- rhombohedral ScLuO2 (space group R-3m, rhombohedral), (02-21) surface: r²SCAN+rVV10 specific surface energy 1.43 J/m2
- tetragonal CoSi4 (space group I4/mmm, tetragonal), (112) surface, ISPIN = 1: PBEsol specific surface energy 1.39 J/m2
- trigonal TaTiN (space group P3m1, trigonal), (01-13) surface: r2SCAN specific surface energy 2.99 J/m2
- face-centered cubic Mg, (100) surface: r2SCAN specific surface energy 0.79 J/m2 [experimental value: Mg (P63/mmc): mean surface energy = 0.79 J/m²]
- monoclinic SnTi3O8 (space group P2, monoclinic), (11-1) surface: r2SCAN specific surface energy 1.18 J/m2
- YBO3 (space group Pnma), (100) surface: r2SCAN specific surface energy 0.86 J/m2
- monoclinic Mn3Ca2O8 (space group C2/m, monoclinic), (31-1) surface: r²SCAN+U specific surface energy 1.02 J/m2
- rhombohedral Be2MnSi (space group R3m, rhombohedral), (11-26) surface: PBEsol specific surface energy 2.02 J/m2
- monoclinic GdIBr2 (space group C2/m, monoclinic), (001) surface: r²SCAN+rVV10 specific surface energy 0.09 J/m2
- monoclinic Pd2Sr2Sb (space group C2/c, monoclinic), (010) surface: r2SCAN specific surface energy 0.74 J/m2
- rhombohedral Zn15Au2Nd2 (space group R-3m, rhombohedral), (10-11) surface: r2SCAN specific surface energy 1.22 J/m2
- Ti2WSi2 (space group P4/mbm), (221) surface: r2SCAN specific surface energy 2.40 J/m2
- orthorhombic NbTi2C3 (space group Pnma, orthorhombic), (102) surface: r2SCAN specific surface energy 1.93 J/m2
- cubic Ga2Nb4C (space group Fd-3m, cubic), (111) surface: r2SCAN specific surface energy 2.17 J/m2
- Zr6CO2 (space group P-31m), (10-11) surface: r2SCAN specific surface energy 1.87 J/m2
- trigonal SnSrTeO6 (space group P312, trigonal), (0001) surface: r2SCAN specific surface energy 0.90 J/m2
- In3AlAs4 (space group P-43m), (110) surface: r²SCAN+rVV10 specific surface energy 0.75 J/m2
- monoclinic AuCd3Ag8Ge4Te12Se4 (space group Cm, monoclinic), (10-1) surface: r²SCAN+rVV10 specific surface energy 0.39 J/m2
- tetragonal CdLaO (space group P4/nmm, tetragonal), (101) surface: r2SCAN specific surface energy 0.62 J/m2
- monoclinic ordered GeTe0.75S0.25 (space group P2/c, monoclinic), (12-1) surface: r²SCAN+rVV10 specific surface energy 0.34 J/m2
- monoclinic Sc4N (space group C2/c, monoclinic), (110) surface: r2SCAN specific surface energy 1.35 J/m2
- ZnMoN2 (space group P63mc), (10-12) surface: r²SCAN+rVV10 specific surface energy 2.52 J/m2
- cubic ordered W0.25Mo0.75 (space group Fm-3m, cubic), (110) surface: r2SCAN specific surface energy 3.15 J/m2
- double perovskite Ba2MnMoO6 (space group Fm-3m), (111) surface: r2SCAN specific surface energy 0.98 J/m2
- triclinic Mo15Y16O48Se (space group P-1, triclinic), (010) surface: r²SCAN+U specific surface energy 1.31 J/m2
- trigonal In4Zr8CN3 (space group P-3m1, trigonal), (01-11) surface: r2SCAN specific surface energy 1.65 J/m2
- orthorhombic VInO4, (010) surface: r²SCAN+rVV10 specific surface energy 1.01 J/m2
- monoclinic HgPbAg2Te3S (space group Cm, monoclinic), (130) surface: r²SCAN+rVV10 specific surface energy 0.32 J/m2
- monoclinic AlPd4Ge3 (space group Cm, monoclinic), (31-2) surface: r2SCAN specific surface energy 1.02 J/m2
- monoclinic Ga2Cu2TeSe3 (space group C2, monoclinic), (11-1) surface: r2SCAN specific surface energy 0.39 J/m2
- CeNi2Sn2 (space group P4/nmm), (102) surface: r2SCAN specific surface energy 1.14 J/m2
- orthorhombic Al2Mn2B (space group Cmcm, orthorhombic), (010) surface: r2SCAN specific surface energy 1.22 J/m2